DFT results

CoNiI4 (C2/m), +1% biaxial strain in the (100) plane by rev-vdW-DF2 => near-Fermi-level density of states (DOS, window half-width ≈ 0.2 eV) 0.768 states/eV per atom, spin polarization near the Fermi level 39.97 %, maximum local spin moment 1.108 μB, strain-induced change in total energy 1.469 meV atom⁻¹, mean in-plane stress (negative in compression) 0.898 GPa
tetragonal RuTa₄ (I4/mmm), at 3 GPa by DFT (r2SCAN) => near-Fermi-level density of states (DOS, window half-width ≈ 0.2 eV) 0.540 states/eV per atom
La2Co3 (Cmce) by DFT-PBEsol => near-Fermi-level density of states (DOS, window half-width ≈ 0.2 eV) 0.957 states/eV per atom, spin polarization near the Fermi level -30.03 %
rhombohedral Zr₂MoRh₃ (R3̄m), +3% biaxial strain in the (0001) plane by DFT-PBE => near-Fermi-level density of states (DOS, window half-width ≈ 0.2 eV) 1.022 states/eV per atom, strain-induced change in total energy 29.36 meV atom⁻¹, mean in-plane stress (negative in compression) 8.785 GPa